Calculated properties

Zr2SSe3, sheet by DFT-LDA -> CBM depth below vacuum 5.41 eV